Calculated properties

* wurtzite AlN in P63mc, Ca on Al's site next to a vacancy of N, charge +1, spin 1/2, about Cs symmetry: DD-PBE0 on HSE06 geometries total spin population on the Al atoms 0.58 electrons, total spin population on the Ca atoms 0.16 electrons, total spin population on the N atoms 0.26 electrons
* α-Al2O3 in R-3c, O_i–Si_Al complex, charge 0, spin 1/2, about C1 symmetry: DD-PBE0 on HSE06 geometries (remark: this charge is never the stable one) total spin population on the Al atoms -0.02 electrons, total spin population on the O atoms 1.02 electrons, total spin population on the Si atoms 0.00 electrons
* A-La2O3, H_i–Al_La complex, charge 0, spin 1/2, about C1 symmetry: r2SCAN on HSE06 geometries (remark: this charge is never the stable one; the cell is far too small for this state) total spin population on the Al atoms 0.00 electrons, total spin population on the H atoms 0.00 electrons, total spin population on the La atoms 0.57 electrons, total spin population on the O atoms 0.43 electrons